Calculated properties

We ran r²SCAN on Sn3SiO8 in C2 and found that its volume is 21 Å³/atom.
We ran TM on ordered K₂Se₀.₅S₂.₅ in No. 8 and found that its volume is 26 Å³/atom.
When Ga₄InP₃As₂ in No. 44 is calculated with r²SCAN, the volume is 22 Å³/atom.
When Pt₃Mo in No. 47 is calculated with PET-OMat-S (machine-learned potential), the volume is 15 Å³/atom.